Simulation summary

r2SCAN run on Cr3Zn3O8 (R-3m, rhombohedral) finished: mean atomic volume = 10.4 Å³ per atom
PBEsol run on Y5NiS4 (I4/m, tetragonal) finished: mean atomic volume = 20.5 Å³ per atom
r2SCAN run on TlInTe (C2/m, monoclinic) finished: mean atomic volume = 33.9 Å³ per atom
LAK run on Cd4SnSiO8 (P2/m, monoclinic), P = 3 GPa finished: mean atomic volume = 12.0 Å³ per atom
r2SCAN run on InGaB2N4 (P1, triclinic) finished: mean atomic volume = 9.2 Å³ per atom
r2SCAN run on Nb2GaC MAX phase (P63/mmc), +0.5% uniaxial strain along [0001] finished: mean atomic volume = 14.5 Å³ per atom
PBEsol run on Sc4BiS3 (I4/mmm, tetragonal), uniaxial [110] strain of -2% finished: mean atomic volume = 19.4 Å³ per atom
r2SCAN run on Mg2HfTiN4 (P-1, triclinic), P-1-ordered finished: mean atomic volume = 10.5 Å³ per atom
PET-OMat-S (machine-learned potential) run on Ir7Ni2 (P-31m, trigonal) finished: mean atomic volume = 13.8 Å³ per atom
vdW-DF3-opt2 run on SiSb4Se7 (P-3m1, trigonal) finished: mean atomic volume = 25.9 Å³ per atom
PBEsol run on HgCu5 (P-62m, hexagonal) finished: mean atomic volume = 12.8 Å³ per atom
PET-OMat-S (machine-learned potential) run on SnGe4Se5 (Immm, orthorhombic), uniaxial [001] strain of -1% finished: mean atomic volume = 23.7 Å³ per atom